Calculated properties

CH3CH2OH* → CH2CH2OH* + H* on Ru(0001) at a MeCp precoverage of 1.9 nm⁻², cell cross-section 1.59 nm^2 by RPBE//rev-vdW-DF2 (remark: the clean surface's cell may differ in width) → energy of the transition state less that on the clean surface, both relative to the gas 0.52 eV
SiH3N(CH3)2* → SiH2N(CH3)2* + H* on Si-terminated PtSi(011) (b < a < c) with 15.8 Si nm⁻² preadsorbed, cell cross-section 1.58 nm^2 by rev-vdW-DF2 (remark: this method missed its lab check on clean surfaces' barriers; the surface itself rearranges; the search may have missed a lower arrangement of the layer; it binds differently on the clean surface) → energy of the transition state less that on the clean surface, both relative to the gas 0.77 eV
reaction Ti(N(CH3)2)2Cl2* → Ti(N(CH3)2)Cl2* + N(CH3)2* on Al-terminated γ-TiAl(110) precovered with 3.7 CH3CH(CH2)CH3 per nm², cell cross-section 1.37 nm^2 by r2SCAN+rVV10//rev-vdW-DF2 (remark: the same calculation in rev-vdW-DF2 missed its lab check on clean surfaces' barriers; the surface itself rearranges; the layer rearranges into a higher form than its reference, and a lower one may exist; may include a further rebuilding of the surface; the slab's lower magnetic state isn't used; it binds differently on the clean surface) → energy of the transition state less that on the clean surface, both relative to the gas 3.20 eV
the reaction MoO2(acac)2* → MoO(acac)2* + O* on Mo(321) precovered with 5.4 CH3 per nm², 1.67 nm² cell, acac: acetylacetonate by RPBE//rev-vdW-DF2 (remark: the barrier may be far too high, as the path may not begin at the reactant's lowest pose; the layer rearranges into a higher form than its reference, and a lower one may exist; the search may have missed a lower arrangement of the layer; the clean surface was searched harder than the layer; it binds differently on the clean surface) → energy of the transition state less that on the clean surface, both relative to the gas 3.87 eV
reaction NiCp2* → Ni(Cp)* + (Cp)* on Ni/Si-terminated NiSi(111) precovered with 5.2 CH3 per nm², cell cross-section 1.54 nm^2 by optB88-vdW//rev-vdW-DF2 (remark: the same calculation in rev-vdW-DF2 missed its lab check on clean surfaces' barriers; a lower path, on which other bonds change too, may exist; DFT didn't follow the whole path; the saddle is mainly another motion than the bond's breaking; the clean surface's value is doubtful) → energy of the transition state less that on the clean surface, both relative to the gas 1.78 eV
reaction Al(C2H5)3* → Al(C2H5)2* + C2H5* on Al/Ni-terminated NiAl(110) precovered with 1.2 iPr-amd per nm², 1.64 nm² cell, iPr-amd: N,N'-diisopropylacetamidinate by RPBE//rev-vdW-DF2 (remark: an earlier saddle may be higher; the clean surface's cell may differ in width) → energy of the transition state less that on the clean surface, both relative to the gas 2.06 eV
reaction Ru(acac)3* → Ru(acac)2* + acac* on Al-terminated RuAl(100) precovered with 11.2 H per nm², 1.61 nm² cell, acac: acetylacetonate by rev-vdW-DF2 (remark: this method missed its lab check on clean surfaces' barriers; the clean surface's value is doubtful) → energy of the transition state less that on the clean surface, both relative to the gas -1.42 eV
CH3CH2OH(ad) → CH3CHOH(ad) + H(ad) on Cp/Rh(111) (Cp precoverage 1.9 × 10¹⁴ cm⁻²), cell cross-section 1.57 nm^2 by RPBE//rev-vdW-DF2 (remark: it binds differently on the clean surface; the clean surface's cell may differ in width) → energy of the transition state less that on the clean surface, both relative to the gas 0.22 eV